Computed values

Within B3LYP-D4/C-PCM, the aqueous acid-hydrolysis intermediate for In-P bond cleavage in the InP cluster model In(OH)2(H2O)-PH2 with H3O⁺ (3 further explicit waters, etchant at 1 mol/L, hydrolysis; at this point: with the bond whole and no new group other than water on the metal) is found to have a In-P distance (bond to the leaving group) of 2.701 Å.

Within B3LYP-D4/C-PCM, the first intermediate in the aqueous cleavage of the In-P bond of In(OH)2(H2O)-PH2 (a cluster model of InP) by HF (4 further explicit waters, etchant at 1 mol/L, a path on which the metal first binds the new group; at this point: with the bond whole and no new group other than water on the metal) is found to have a In-P distance (bond to the leaving group) of 2.727 Å.

Within B3LYP-D4/C-PCM, the 2nd TS for In-P cleavage with OH⁻(aq) as the etching species and the InCl2(H2O)-PH2 cluster standing in for InP (3 further explicit waters, etchant at 1 mol/L, hydrolysis; at this point: In-P breaks) is found to have a In-P distance (bond to the leaving group) of 3.692 Å and a magnitude of the imaginary frequency of 33 cm-1.